RPBE ΔSCF on r2SCAN+rVV10 geometries run on bare Cu(111) surface, surface Cu atom (bonded to 9 Cu, and to O of the adsorbate; 0.1 Å above the adsorbate-free surface's top heavy atom) beside intact adsorbed H2O2, coverage 1.14 per nm² (remark: at best metastable, as a reacted form is lower) finished: Cu 2p3/2 XPS peak position on a Fermi-referenced binding-energy scale calibrated with one measured line = 932.46 eV, binding energy offset of the copper 2p3/2 photoemission peak from the substrate's own peak = -0.35 eV